Simulation summary

Rh5Si3 in Pbam, (010) surface, 5.1 Å film
functional: WC
remark: doubtful: it includes the strain energy of another functional's geometry
surface formation energy: 2.22 J m-2

hexagonal Ga4Ag6Ca in P-6m2, Pb on the Ag site (10-fold site), substitution level 1/18
functional: LDA
mean density of states in a window of roughly ±0.4 eV centred on E_F: 0.336 states/eV per atom

trigonal Al5Cu5Ag2 in P3m1, neutral Ag vacancy (next to 9 Ag and 3 Al), 48 atoms/cell
functional: HISS
mean density of states in a window of roughly ±0.4 eV centred on E_F: 0.241 states/eV per atom

tetragonal InAgGeSe4 in I-4, neutral In vacancy, 35 atoms/cell
functional: mTASK
total magnetization of the cell: 1 μB
max. atomic spin moment m_s: 0.306 μB